near-interface O_i at the GaN(0001)/HfO<sub>2</sub> interface, 5.4 Å into the GaN from interface 2, the N face, (000-1), of GaN against HfO2, bonded to 4 Ga at charge +2, bonded to 2 Ga + 1 N at charge 0 by HSE06 (remark: one site in one model; a metastable level; includes a wider rearrangement of the stack; the defect moves or rebonds away from this site; this method missed its lab check) -> vertical trap level above E<sub>V</sub> of GaN, charge state +2 → +1 2.38 eV, lattice relaxation energy following the vertical +2 → +1 transition 0.87 eV, vertical trap level above E<sub>V</sub> of GaN, charge state +1 → +2 0.66 eV, lattice relaxation energy following the vertical +1 → +2 transition 0.85 eV, total mass-weighted displacement, +2/+1 2.4 amu^½ Å